Simulation summary

1. the reaction Mo(PhEt)2* → Mo(PhEt)* + PhEt* on Mo(110) precovered with 4.6 O per nm², 1.75 nm² cell, PhEt: ethylbenzene: rev-vdW-DF2 (remark: this method missed its lab check on clean surfaces' barriers; the path may rise further; any barrier to entering the layer is left out; only an estimate, as no saddle converged) Ea,app (from the gas-phase reactant) -0.93 eV
2. CH3OH(ads) → CH3O(ads) + H(ads) on MeCp-covered Rh(211) (1.7 MeCp/nm²), 1.78 nm² of surface per periodic cell: r2SCAN+rVV10//rev-vdW-DF2 (remark: the same calculation in rev-vdW-DF2 missed its lab check on clean surfaces' barriers; the layer has a lower arrangement that the search missed; any barrier to entering the layer is left out; the slab's lower magnetic state isn't used) Ea,app (from the gas-phase reactant) -0.36 eV
3. the reaction IrH(CO)4* → Ir(CO)4* + H* on Ir(111) precovered with 5.8 CO per nm², 1.03 nm² cell: r2SCAN+rVV10//rev-vdW-DF2 (remark: the same calculation in rev-vdW-DF2 missed its lab check on clean surfaces' barriers; the layer rearranges into a higher form than its reference, and a lower one may exist; only an estimate, as no saddle converged) Ea,app (from the gas-phase reactant) -2.82 eV
4. dissociation of adsorbed HI into adsorbed H and I on Ru(0001) with 6.9 preadsorbed CH3 per nm², 1.02 nm² of surface per periodic cell: rev-vdW-DF2 (remark: this method missed its lab check on clean surfaces' barriers; the saddle has no imaginary mode on a rigid slab; any barrier to entering the layer is left out; the saddle is mainly another motion than the bond's breaking) Ea,app (from the gas-phase reactant) 0.02 eV